Computed values

r2SCAN+rVV10 run on hydroxylated wurtzite-structure ZnO(10-10) slab with 3.0 on-top OH, 3.0 bridging OH and 3.0 H2O per nm², reaction O-H* + InMe3 → O-InMe2* + CH4 (first ligand exchange), 1.34 nm² surface cell finished: bond distance of the new In-O bond in the product state = 2.24 Å